substrate-free Hf$_{0.5}$Zr$_{0.5}$O$_{2}$ film with a thickness of 8 cation layers, cut parallel to the (101) plane of the polar Pca21 crystal, c-axis polarization, plane-by-plane Hf/Zr alternation, top and bottom each with 3 NH in place of O per 37 Å² cell by one-shot HSE06 on r²SCAN+rVV10 orbitals and geometries (remark: not checked against measurements) -> energy of the crystal that it was cut from relative to the bulk monoclinic (P21/c) phase 66.1 meV per cation
substrate-free HfO$_{2}$ film with a thickness of 6 cation layers, cut parallel to the (001) plane of the polar Pca21 crystal, polar c axis, 4 H$_{2}$O adsorbed on each surface per 26 Å² cell, surfaces labeled by the as-cut polarization by PBEsol on r²SCAN+rVV10 geometries (remark: not checked against measurements) -> energy of the crystal that it was cut from relative to the bulk monoclinic (P21/c) phase 60.0 meV per cation
Pbcn ZrO$_{2}$ (101) slab in vacuum (5 cation layers), Miller indices referred to a 5.0 × 5.6 × 5.2 Å cell, clean surface by one-shot HSE06 on r²SCAN+rVV10 orbitals and geometries (remark: not checked against measurements) -> energy of the crystal that it was cut from relative to the bulk monoclinic (P21/c) phase 108.6 meV per cation